{"compound": "(111) surface of iridium with 25% of its fcc hollows occupied by oxygen in a 2×2 superstructure", "system": "surface Ir atom (bonded to 9 Ir, and to N of the adsorbate; 1.1 Å below the adsorbate-free surface's top heavy atom) beside reacted SiMe3(NMe2) (split into C4H12NSi (on Ir and O) and CH3 (on O)), surface coverage 0.98 nm⁻²", "method": "r²SCAN ΔSCF on r²SCAN+rVV10 geometries", "remark": "its lab check passed, but had no case like this; other products may be lower", "Ir 4f7/2 core-level binding energy (CLBE, Fermi-level reference, aligned to one measured peak) [eV]": 60.40, "XPS chemical shift of Ir 4f7/2 from the substrate component [eV]": -0.41, "initial-state Ir 4f7/2 chemical shift referenced to the substrate signal [eV]": -0.45, "relaxation contribution to the Ir 4f7/2 chemical shift with respect to the substrate peak [eV]": 0.04}